We ran GGA-PBEsol on the (11-20) surface of NiAs-type chromium antimonide [No. 194] (thickness t = 7.9 Å) and found that its net magnetization is 1.44 μ_B/atom. We ran PET-MAD-S 1.6 (machine-learned potential) on Ge2 Nb1 Si6 Ta1 W6 [No. 42] and found that its Hill-averaged shear modulus GH is 54.69 GPa, its VRH Young's modulus is 150.0 GPa, its highest Γ-point phonon frequency of the simulation cell is 396.2 cm⁻¹ and its ΔH_mix relative to TaW3Si3Ge (Pmm2) and NbW3Si3Ge (Pmm2) is -0.654 meV per atom. We ran HSE06@PBE on Ge1 N4 Si1 Sn1 [No. 9] and found that its calculated largest spacing between adjacent energy levels near the Fermi level is 2.948 eV and its calculated HOMO-LUMO energy gap ΔEHL is 2.948 eV. We ran MACE-MPA-0+D3(BJ) (machine-learned potential) on the (110) surface of Ca1 Cl1 P1 Sr1 [No. 123] (thickness t = 6.1 Å) and found that its E_surf is 0.50 J m⁻².